Within GGA-PBE, ErPt2Ge (Pnma) (no spin) is found to have a mass density of 14.29 g/cm³ and a density of states at the Fermi energy of 0.36 per eV per atom.
MnCr2O8 (P-3, No. 147) was studied in r²SCAN+U+rVV10 (remark: the magnetic order is undecided), where its maximum local magnetic moment equals 2.52 μB, its saturation magnetisation μ_0M_s equals 0.25 T and its magnetic energy difference ΔE = E_other − EFM (lowest-energy other order) equals 0.0 meV per magnetic atom.
Within r²SCAN, AuBr (P42/ncm, No. 138) is found to have a shear elastic modulus of 5 GPa and an elastic modulus of 14 GPa.
Within GGA-PBE, K2NaInF6 double perovskite is found to have a mass density of 3.30 g/cm³, a formation energy ΔEcp relative to the most competing phases of -13 meV atom⁻¹ and an energy of cohesion of 3.93 eV atom⁻¹.
KMn2Ta2N5 (Cmc21, No. 36) was studied in r²SCAN+rVV10, where its net spin moment equals 0.00 μB per atom.
Cs7Bi5Sb6 (R-3m, No. 166) was studied in r²SCAN+rVV10, where its cell volume per atom equals 39.7 A^3/atom.
Within r²SCAN+rVV10, RbIn4I5 (P4/mmm, No. 123) is found to have a cell volume per atom of 37.3 A^3/atom.
Within r²SCAN, Mn2CoSb2 (Ibam, No. 72) is found to have a mass density of 7.12 g/cm³, a formation energy ΔEcp relative to the most competing phases of 71 meV atom⁻¹, an energy of cohesion of 3.39 eV atom⁻¹ and a density of states at the Fermi energy of 0.41 per eV per atom.